Cu3Au-type Pt3Sn | CHGNet 0.3.0 (machine-learned potential) | bulk modulus K 231 GPa